{"formula": "Ca4SnP", "sg": "P4/mmm", "xc": "HISS+SOC", "density of electronic states g(E) within roughly 0.2 eV on either side of the Fermi level [states/eV per atom]": 0.342}
{"formula": "CeP2Ru2", "sg": "I4/mmm, no. 139", "xc": "BLYP", "computed band-gap energy [eV]": 0.0}
{"formula": "CFLaN2", "sg": "Cmcm, no. 63", "case": "(100)-oriented surface, slab thickness = 3.8 Å", "xc": "optPBE-vdW", "remark": "doubtful: it includes the strain energy of another functional's geometry", "specific surface energy [J/m^2]": 0.6}
{"formula": "ordered AgSn0.5Ge0.5SiP3", "sg": "P1, no. 1", "xc": "optPBE-vdW", "density of electronic states g(E) within roughly 0.4 eV on either side of the Fermi level [states/eV per atom]": 0.138}
{"formula": "BiLa3NP", "sg": "P21/m, no. 11", "case": "(001)-oriented surface, slab thickness = 9.3 Å", "xc": "HSE06", "ionization energy [eV]": 2.8}
{"formula": "LaRh4Si4Y", "sg": "Cmmm, no. 65", "case": "gallium-for-silicon substitution (site 1 of 2), on 1 of 12 sublattice sites", "xc": "r2SCAN", "cell parameter a [Å]": 5.786, "cell length b [Å]": 5.788, "unit-cell parameter c [Å]": 10.20, "mean dopant–neighbour distance over the 5 closest atoms [Å]": 2.477, "relative change in mean atomic volume [%]": 0.714}
{"formula": "Fe3GaNi4", "sg": "I4/mmm, no. 139", "xc": "PBEsol", "E_f [eV/atom]": -0.1}
{"formula": "HfS3Se3Zr2", "sg": "R3, no. 146", "xc": "rVV10", "E_f [eV/atom]": -1.5}
{"formula": "Au2F8Zn", "sg": "P21/c, no. 14", "case": "silver-for-zinc substitution, on 1 of 4 sublattice sites", "xc": "vdW-DF2", "net spin magnetisation per cell [Bohr magnetons]": 1.001, "largest single-site spin moment (m_max) [Bohr magnetons]": 0.506}
{"formula": "Zr4O", "sg": "R-3", "case": "neutral O vacancy (site 2 of 2), 30-atom cell, Zr-rich", "xc": "TM", "remark": "doubtful: it includes the strain energy of another functional's geometry", "formation enthalpy [eV]": 0.0}
{"formula": "AlGaNiRu", "sg": "Pmmm, no. 47", "case": "tin-for-aluminum substitution, on 1 of 8 sublattice sites", "xc": "MS0", "density of electronic states g(E) within roughly 0.4 eV on either side of the Fermi level [states/eV per atom]": 0.335}
{"formula": "ordered PbSnSTe0.75Se0.25", "sg": "Cm, no. 8", "xc": "r2SCAN", "remark": "doubtful: the cell and its end members may not have kept one structure", "ΔH_mix relative to PbSnSSe (R-3m) and PbSnSTe (R-3m) [meV/atom]": -1.069}
{"formula": "MnP-type NiSi", "case": "(001)-oriented surface, slab thickness = 5.5 Å", "xc": "LDA", "remark": "doubtful: it includes the strain energy of another functional's geometry", "specific surface energy [J/m^2]": 2.2}
{"formula": "ordered In0.5Ga0.5P0.25As0.75", "sg": "Pm, no. 6", "case": "neutral indium vacancy defect (next to 3 As and 1 P), 32-atom simulation cell, with respect to the elemental phases", "xc": "PBEsol+D3(BJ)", "remark": "doubtful: it includes the strain energy of another functional's geometry", "formation enthalpy [eV]": 3.4}
{"formula": "V2MoGe2", "sg": "P4/mbm", "xc": "HSE06", "computed band-gap energy [eV]": 0.0}
{"formula": "Sc2C", "sg": "P-3m1", "case": "Nb substituting for Sc, 1 in 18", "xc": "r2SCAN", "density of electronic states g(E) within roughly 0.4 eV on either side of the Fermi level [states/eV per atom]": 0.771}
{"formula": "F5Pd2", "sg": "P-1, no. 2", "xc": "mBEEF", "density of electronic states g(E) within roughly 0.4 eV on either side of the Fermi level [states/eV per atom]": 0.410}
{"formula": "AsCuPdSbSr", "sg": "P4/nmm, no. 129", "xc": "vdW-DF3-opt1", "density of electronic states g(E) within roughly 0.2 eV on either side of the Fermi level [states/eV per atom]": 0.410}
{"formula": "Cu2SnTe3", "sg": "Cm, no. 8", "xc": "PBEsol", "mean atomic volume [Å3/atom]": 28}
{"formula": "ordered Hf2Ga0.5Al0.5N", "sg": "P-6m2, no. 187", "case": "neutral aluminum vacancy defect, cell size N_atoms = 32", "xc": "vdW-DF2", "density of electronic states g(E) within roughly 0.4 eV on either side of the Fermi level [states/eV per atom]": 0.410}
{"formula": "AuF2", "sg": "Cmce, no. 64", "case": "free-standing 2D crystal, 2-layer", "xc": "rVV10", "remark": "doubtful: the k-mesh, or the interpolation on it, may be too coarse", "density of electronic states g(E) within roughly 0.2 eV on either side of the Fermi level [states/eV per atom]": 0.468}
{"formula": "Fe2AlSi", "sg": "P4/mmm", "xc": "PBEsol", "lowest optical phonon frequency at Γ (imaginary shown as negative) [cm^-1]": 217.3}
{"formula": "BaLi2MnO8V2", "sg": "P-3, no. 147", "xc": "EV93", "largest single-site spin moment (m_max) [Bohr magnetons]": 4.400}
{"formula": "NbGaF6", "case": "(001) film, about 13 Å thick (on the ordered crystal's own axes)", "xc": "r2SCAN", "ionization energy [eV]": 7.5}